First-principles data

r2SCAN+rVV10 gives a freestanding (0001)-oriented film of wurtzite AlN (P63mc, 10 cation layers thick) (no adsorbates) (remark: not checked against measurements) an average bond distance in metal layer 1 counting from the positively polarised surface of 1.879 Å, an average bond distance in metal layer 2 counting from the positively polarised surface of 1.885 Å, an average bond distance in metal layer 3 counting from the positively polarised surface of 1.882 Å, an average bond distance in metal layer 4 counting from the positively polarised surface of 1.882 Å, an average bond distance in metal layer 5 counting from the positively polarised surface of 1.882 Å and an average bond distance in metal layer 6 counting from the positively polarised surface of 1.882 Å.

r2SCAN meta-GGA gives rhombohedral (R3m) InGaZnO4 in which 6.25% of the Zn is replaced by Sn ([Sn] = 7.7×10²⁰ cm⁻³) (crystal with Ga and Zn in separate layers, periodic array of neutral dopants, at the undoped r2SCAN lattice, site symmetry 3m) (remark: not checked against measurements) a ⟨dNN⟩ around Sn of 2.039 Å, a shortest bond length around Sn of 2.038 Å, a largest first-shell Sn–neighbor separation of 2.040 Å, a Sn displacement from the substitutional site of 0.03 Å and an average bond length of the replaced host atom before doping of 1.987 Å.

r2SCAN meta-GGA gives Al substituting Si at the coincidence heterointerface of B20-structure CoSi(001) with O-terminated α-quartz SiO2(0001) (substituting on the most compressed Si site, one solute atom per 1.54 nm², matched at 8:7 surface cells, rotated by 0°, SiO2 strained by 2.9% and 1.8%) (remark: not checked against measurements; an idealized interface, with no sites tried inside the SiO2; the partner has distorted; the host has moments that may be an artifact; the interface was relaxed in a higher electronic state) an E_seg relative to a substitutional site in bulk CoSi (negative if bound) of 0.40 eV.

HSE06 on r2SCAN geometries gives an O atom (bonded to 4 In; 2.66 Å from the defect) at interstitial H (charge -1; as H on metal; nearest metals In at 1.9 Å, In at 2.0 Å, In at 2.9 Å, In at 3.0 Å and In at 3.2 Å) in glassy In2O3 (remark: such values missed their lab check; a learned potential made the glass; usually not the lowest form at this charge; the sign means little, as η is near 1) a ¹⁷O quadrupolar coupling constant C_Q of 1.97 MHz.

r2SCAN + SOC gives iridium zinc boride (Ir2ZnB2) (I4/mmm) (at the r2SCAN equilibrium geometry) a ballistic-limit conductance per cross-sectional area, current crossing the (001) plane of 0.0751 ×10¹⁵ S/m², a ballistic-limit conductance per cross-sectional area, current crossing the (100) plane of 0.200 ×10¹⁵ S/m², a ballistic-limit conductance per cross-sectional area, current crossing the (110) plane of 0.207 ×10¹⁵ S/m², a ballistic-limit conductance per cross-sectional area, current crossing the (101) plane of 0.195 ×10¹⁵ S/m² and a ballistic-limit conductance per cross-sectional area, current crossing the (111) plane of 0.205 ×10¹⁵ S/m².

r2SCAN+rVV10 predicts that the etch step (*O)SiF3 + HF(g) → *OH + SiF4(g) (HF breaking the last Si-O back bond, with a neighbouring group of the surface as the proton's relay; once the site has reacted with 1 HF) on amorphous SiO2 with 4.1 OH per nm² (at a site where one Si atom starts bonded to F at 1.56, F at 1.57, F at 1.57, O at 1.59 Å, 1.45 nm² cell) (remark: one patch of a glass that a learned potential made; one site of one small amorphous model; the surface is metastable, as it has a lower form) has a zero-point energy contribution to the adsorption energy prior to reaction of 0.09 eV and a reaction ZPE change, ΔZPE_rxn (separated products minus separated reactants) of 0.06 eV.

RPBE on rescaled r2SCAN geometries predicts that a free-standing (110) nanofilm (thickness 0.85 nm) of Ir-Al compound IrAl (Pm-3m) (4 ML thick) has a Fermi-level DOS per atom of 0.429 states/(eV atom).

r2SCAN meta-GGA predicts that magnesium-doped Hf0.5Zr0.5O2 in the polar Pca2_1 phase, Mg on 3.12% of cation sites with compensating V_O on 1.56% of O sites ((001) film, εxx = εyy = -3%, single SQS cell (Zr16Hf15MgO63)) (remark: not checked against measurements) has a lattice parameter a of 5.100 Å, a lattice parameter b of 4.898 Å and a lattice parameter c of 5.191 Å.

r2SCAN + transition-state theory with r2SCAN vibrations predicts that complex of one Si atom on an Ru site and one Ru vacancy in ruthenium silicide (RuSi) (Pm-3m) (remark: this method missed its lab check on diffusion in compounds; may depend on the cell's size) has a log10(D_defect / cm² s⁻¹) at 300 °C of -24.4.

HSE06 (relaxed in HSE06) predicts that H interstitial in amorphous In-Sn-O (In:Sn = 9:1) (153-atom cell, configuration 5, Fermi energy at the conduction band edge, ½H2 reference) (remark: a learned potential made the glass; the activation energy is too high, to judge by measurements) has an E_f + Em (lowest formation energy, long-range migration barrier), q = +1 of -0.35 eV.

ωB97M-V//ωB97X-D3(BJ) predicts that gas-phase ligand exchange between RhCl(CO)2 and SiH2I2 to form RhI(CO)2 and SiH2ClI (remark: not checked against measurements) has a molar reaction enthalpy ΔrH at T = 298 K of -43.5 kJ/mol, a Gibbs free energy of the products relative to the reactants at 100 °C and 1 bar of -45.0 kJ/mol, a Gibbs free energy of the products relative to the reactants at 200 °C and 1 bar of -45.4 kJ/mol, a Gibbs free energy of the products relative to the reactants at 300 °C and 1 bar of -45.8 kJ/mol and a Gibbs free energy of the products relative to the reactants at 400 °C and 1 bar of -46.1 kJ/mol.

B3LYP-D4/C-PCM gives the intermediate in the aqueous cleavage of the Si-O bond of Si(NHSiH3)(OSiH3)(OH)-OSiH3 (a cluster model of silicon oxynitride) by OH⁻ (3 further explicit waters, etchant at 1 mol/L, associative path; at this point: adduct) an internuclear distance of the scissile Si–O bond to the leaving group of 1.788 Å.

RPBE predicts that Co_Al in Cu-Al compound CuAl (C2/m) (Al site, Wyckoff position 4i, nearest neighbor Cu at 2.50 Å, β = 125°) (remark: not checked against measurements) has a formation energy relative to the most stable Co site in the extreme Cu-rich limit, where a native defect has zero formation energy of 1.94 eV, a formation energy relative to the most stable Co site in the extreme Al-rich limit, where a native defect has zero formation energy of 2.74 eV and a formation energy relative to the most stable Co site, at the midpoint of the chemical potential range of 2.34 eV.

r2SCAN meta-GGA predicts that Ag substituting for Al at the Σ5 (310)[001] symmetric tilt grain boundary in CsCl-type RuAl (substituting for Al 3.2 Å from the boundary plane, one solute atom per 0.84 nm²) (remark: not checked against measurements) has an E_seg relative to a substitutional site in bulk RuAl (negative if bound) of -0.22 eV.

CCSD(T)//ωB97X-D3(BJ) gives gaseous Ru(EtCp) (name: (ethylcyclopentadienyl)ruthenium) (remark: not checked against measurements) an adiabatic ionization energy of 5.46 eV and a vertical first electron affinity of 0.61 eV.

DFT (PBEsol) predicts that scandium-doped ZrO2 in the polar Pca2_1 phase, Sc on 6.25% of cation sites with compensating V_O on 1.56% of O sites ((111) film, -1% biaxial strain, Zr30Sc2O63 SQS cell, homogeneous polarization switching via Pbcm with O crossing the cation planes) (remark: not checked against measurements) has a barrier height for polarization switching of 131.5 meV per formula unit, an energy of the switched state referenced to the as-built state, dopants staying on the same sites of 4.1 meV per formula unit and a spontaneous polarisation along c, taken as half the switched charge of 65.4 μC/cm2.

r2SCAN+rVV10 gives one Ta atom on free-standing monolayer 1H-WSe2 with a vacancy of one W and three of its Se neighbours (cut from the upper face) (at the transition state for passing through) a vertical displacement from the sheet midplane, upward positive of 0.24 Å, a Bader charge on the Ta atom of 1.25 e, a μ_Ta (Hirshfeld) of 0.08 μ_B, a total magnetic moment of 1 μ_B, a shortest Ta–Se distance d_min of 2.54 Å and a shortest Ta–W distance d_min of 2.73 Å.

HSE06 hybrid DFT gives Al_Ti in antiferrodistortive SrTiO3 (charge +1, spin 1, about C1 symmetry, nucleus: O with 1 Al at 1.87 Å, 1 Ti at 2.04 Å and 4 Sr at 2.76 to 2.81 Å, 2.58 Å from the atom with the most spin) (remark: some of the distortion may be the host's own) an integrated p spin density inside the atomic PAW sphere of 0.194 electrons.

ωB97M-V//r2SCAN+rVV10 gives the reaction La(OCH3)3* + 3 H* (on O) → La vacancy holding 3 H + La(OCH3)3(g) at a top La atom (originally bonded to 6 O) on bare hexagonal La2O3(0001) (1.20 nm² cell) (remark: not checked against measurements) an E_des(etch product) of 4.90 eV.

r2SCAN+rVV10 gives a pseudomorphic Al overlayer on Ta(110) (θ = 3 ML) a work function Φ of 4.22 eV, a shortest adlayer–Ta(substrate) interatomic distance, first adlayer of 2.75 Å, a first-layer Bader charge per atom of -0.03 e and an absolute Hirshfeld spin moment per atom of the top layer of 0.00 μ_B.

HSE06 ΔSCF on r2SCAN+rVV10 geometries predicts that an O atom (in a molecule with no bond to the surface; bonded to H and C; donating an H bond to N) of intact adsorbed HCOOH on a-Si3N4 with 4.3 NH2/nm² and 4.3 NH/nm² (coverage = 0.86/nm2) (remark: its lab check passed, but had no case like this; one small patch, and a learned potential made the glass; the surface is metastable, as it has a lower form) has an O 1s binding energy (referenced to the vacuum level of the adsorbate-free surface, calibrated to one measured line) of 537.02 eV.

r2SCAN with HSE06 band edges predicts that Ir_Hf in ferroelectric orthorhombic HfO2 (μi = μi(pure element) for every species) (remark: not checked against measurements) has a formation energy (EF = Eg/2) of 10.05 eV and a preferred defect charge q with the electron chemical potential at mid-gap of -1 e.

r2SCAN+rVV10 gives the reaction Si-N + H2O → Si-OH + H-N of one molecule with one Si-N bond in amorphous silicon nitride with 20 at.% incorporated H (SiN:H, simulated as Si44N62H26) (at one 1.79 Å bond picked for a low transition state and for a low product, with the attacked Si bonded to 1 H and 3 N, and the leaving N to 1 H and 2 Si at angles of 109° and 136° to the bond) (remark: barely checked against measurements; the glass is a bond-switching model; probably about 0.2 eV too low, to judge by coupled cluster on molecules; includes a lasting rearrangement of the glass) a TS energy (relative to the isolated molecule and bare glass) of -0.08 eV.

r2SCAN-D4//PBE0-D3(BJ) predicts that the gas-phase reaction SbH2(nPr) → SbH3 + propene (remark: not checked against measurements) has a HTS − H_reactants at 298 K, single step of 216.7 kJ/mol.

LC-ωPBE-D3(BJ)/SMD//B3LYP-D4 gives Si–O bond cleavage in Si(OSiH3)(OH)2-OH (a cluster model of SiO2) by HF together with H3O⁺ in aqueous solution (3 more waters included explicitly, 1 mol dm⁻³ etchant with its components already associated, proceeds associatively) (remark: this method missed its lab check) a Gibbs energy of activation at 25 °C taken as the largest increase from the reactants or any preceding minimum of 69.5 kJ/mol and a lg(k/s⁻¹) per bond from Eyring theory at 25 °C and c(preassociated etchant) = 1 mol/L of 0.6.

transition-state theory on r2SCAN+rVV10 gives (dimethylamino)dimethyl(octyl)silane adsorbed on clean Cu(111) surface (1.48 nm² surface unit cell) (remark: crowded by its periodic images) an activation energy for molecular desorption from the Arrhenius equation at 250 °C of 1.81 eV, a log10 of the attempt frequency for molecular desorption in s⁻¹ at 250 °C of 20.7, a log10(k_des/s⁻¹) for molecular desorption at 150 °C of -1.0, a log10(k_des/s⁻¹) for molecular desorption at 250 °C of 3.2, a log10(k_des/s⁻¹) for molecular desorption at 350 °C of 6.0 and a log10(k_des/s⁻¹) for molecular desorption at 450 °C of 8.0.

r2SCAN meta-GGA gives a Zn atom (neighbours O at 1.93, 1.94, 1.96 and 1.99 Å; nearest metal Ga at 3.02 Å; 4.93 Å from the defect) at an O vacancy (charge +1; the missing O was bonded to 2 Ga and 2 Zn; nearest metals Ga at 2.2 Å, Ga at 2.3 Å, Zn at 2.4 Å, Zn at 2.6 Å and Ga at 3.5 Å) in amorphous gallium-zinc oxide (2:1 Ga:Zn) (remark: not checked against measurements; a learned potential made the glass; the isotropic part lacks core polarization; this form is never the stable one in HSE06) an isotropic part of the ⁶⁷Zn hyperfine interaction of 9.9 MHz, a ⁶⁷Zn hyperfine principal value (smallest in magnitude) of 9.3 MHz, a principal ⁶⁷Zn hyperfine coupling constant of intermediate magnitude of 9.4 MHz and a ⁶⁷Zn hyperfine principal value (largest in magnitude) of 11.0 MHz.

DFT (PBEsol) predicts that anatase TiO2 co-doped with 1 Er on Ti and 1 F on O sites per 8 formula units (energetically most favorable arrangement found, no external stress, Cm space group, axes of the anatase parent cell with a ≤ b) (remark: not checked against measurements; functionals disagree on whether it's polar; the cell is polar, so this may be a frozen ferroelectric's response; includes local shifts around the defects) has a formal-charge ionic polarization of 4.8 μC/cm2.

DFT (PBEsol) predicts that the band of the antisymmetric Ga-N stretch of NH bonded to three Ga (mixed with the skeletal bend at NH bonded to three Ga; skeletal bend at Ga bonded to four N; 11 modes per cell) on (NH2 + H)/GaN(10-10) at full coverage (one NH2 atop each surface Ga, one H atop each surface N) (1.0 nm² supercell) (remark: not checked against measurements; less sure, as it couples to atoms that were held) has an infrared intensity per cell for polarization perpendicular to the surface of 2.8 km/mol.

TASK on r2SCAN geometries gives 3C-SiC (F-43m) with B on 3.12% of the Si sites (1.5×10²¹ cm⁻³) (periodic array of neutral dopants, at the undoped r2SCAN lattice, no spin-orbit coupling) (remark: the same calculation in HSE06 missed its lab check) a rigid-band m*_opt of the dopant-free host at matched hole concentration of 0.675 mₑ and an unscreened plasma energy of the undoped host in the rigid-band approximation at the same hole concentration of 1.76 eV.

r2SCAN-D4//ωB97X-D3(BJ) predicts that the reaction MoFCl2(g) + e⁻ → MoCl2⁺(g) + F(g) + 2e⁻ (remark: not checked against measurements) has an Eth (thermochemical, 0 K) of 13.82 eV.

HSE06-D3(BJ) on r2SCAN+rVV10 geometries predicts that one CO2 molecule on free-standing monolayer h-BN with a triangular nine-atom hole (six B and three N) whose 9 rim atoms each carry one H (remark: r2SCAN+rVV10 missed its lab check on the few such cases measured; partly strain, at r2SCAN+rVV10's lattice constant; only a gas that has settled in a well meets a barrier) has an energy at the translocation transition state relative to the isolated gas species and membrane of -0.011 eV.